{"compound": "isolated slab with 8 metal-atom layers built from bulk ferroelectric Pca21 ZrO2 in the (100) orientation", "system": "polar axis [001], F-substituted surfaces, 2 O per 26 Å² on each face exchanged for 2 F apiece", "method": "r2SCAN+rVV10", "remark": "not checked against measurements", "bond length averaged over cation layer 1 as counted from each of the two surfaces [Å]": 2.094, "bond length averaged over cation layer 2 as counted from each of the two surfaces [Å]": 2.151, "bond length averaged over cation layer 3 as counted from each of the two surfaces [Å]": 2.148, "bond length averaged over cation layer 4 as counted from each of the two surfaces [Å]": 2.148}
{"compound": "unsupported 6-cation-layer HfO2 (100) slab cleaved from the antipolar Pbca phase", "system": "reference cell for hkl: 10.0 × 5.2 × 5.0 Å, adsorbate loading per face: 2 HCl per 26 Å²", "method": "r2SCAN+rVV10", "remark": "not checked against measurements", "bond length averaged over cation layer 1 as counted from each of the two surfaces [Å]": 2.204, "bond length averaged over cation layer 2 as counted from each of the two surfaces [Å]": 2.130, "bond length averaged over cation layer 3 as counted from each of the two surfaces [Å]": 2.132}